| Compound | Symmetry | Case | Method | Result | experimental value |
|---|---|---|---|---|---|
| cubic Laves phase Zn<sub>2</sub>Mg | - | - | DFT-PBEsol | lowest optical phonon at the zone centre (negative if imaginary) 81.29 cm⁻¹ | - |
| KRbInAgCl6 | F-43m | - | PET-OMat-S (machine-learned potential) | lowest optical phonon at the zone centre (negative if imaginary) -53.70 cm⁻¹ | - |
| griceite (LiF) | - | uniaxial strain ε = +0.8% along [001] | DFT-PBEsol | lowest optical phonon at the zone centre (negative if imaginary) 281.5 cm⁻¹; mean electronic relative permittivity 2.082; long-wavelength refractive index (mean over directions) 1.443; birefringence (extraordinary less ordinary index) 0.002 | unstrained LiF (Fm-3m): electronic permittivity = 1.92 (square of refractive index), refractive index = 1.392 (single crystal, average index) |
| zinc-blende GaN | F-43m | +1.2% biaxial strain in the (110) plane | DFT-PBEsol | lowest optical phonon at the zone centre (negative if imaginary) 512.9 cm⁻¹ | - |